Computed values

r²SCAN run on VPt3 in Pm-3m, Al substituting for V, 1 in 8 finished: density of states within about 0.4 eV of the Fermi level = 0.824 states/eV per atom, spin polarisation near the Fermi level = 57.27 %, net spin moment of the cell = 8.603 μB, largest spin moment on one atom = 1.738 μB
HSE06 run on Mg6Ag5Sn in Immm, No. 71, Sb replacing Sn, 1 of 4 replaced finished: density of states within about 0.4 eV of the Fermi level = 0.241 states/eV per atom
PBEsol run on CaIn6Ga in P4/mmm, No. 123, neutral vacancy on the In sublattice (site 1 of 2), 32 atoms per supercell finished: density of states within about 0.4 eV of the Fermi level = 0.474 states/eV per atom
vdW-DF-C09 run on Ta7Nb5 in Cmmm, No. 65 finished: density of states within about 0.4 eV of the Fermi level = 1.373 states/eV per atom
HSE06 run on Pt2CuGa in P4/mmm, No. 123, neutral vacancy on the Ga sublattice, 32 atoms per supercell finished: density of states within about 0.4 eV of the Fermi level = 0.221 states/eV per atom
rVV10 run on Na2TcI6 in R-3, No. 148, Cl replacing I, 1 of 24 replaced finished: density of states within about 0.4 eV of the Fermi level = 0.841 states/eV per atom
r2SCAN+rVV10 run on Ba2Ca4AlPb in P-1, No. 2 finished: density of states within about 0.4 eV of the Fermi level = 0.718 states/eV per atom
mBEEF run on MnPt3Al2 in P4/mmm, No. 123, Ga replacing Pt (next to 8 Al and 4 Pt), 1 of 12 replaced finished: density of states within about 0.4 eV of the Fermi level = 0.301 states/eV per atom, net spin moment of the cell = 0.000 μB, largest spin moment on one atom = 4.154 μB
r2SCAN+SOC run on HfTaV2Ge2 in P4mm, No. 99 finished: density of states within about 0.4 eV of the Fermi level = 0.419 states/eV per atom
HSE06 run on OsRu8As6 in R-3 finished: density of states within about 0.4 eV of the Fermi level = 0.435 states/eV per atom
HSE06 run on TaNb4Ge3 in C2/c, neutral Nb-on-Ta antisite, 32-atom cell finished: density of states within about 0.4 eV of the Fermi level = 0.414 states/eV per atom
PBEsol run on MgPt2Zn2Ga2 in R-3m, No. 166, neutral interstitial H atom, 28 atoms per supercell finished: density of states within about 0.4 eV of the Fermi level = 0.269 states/eV per atom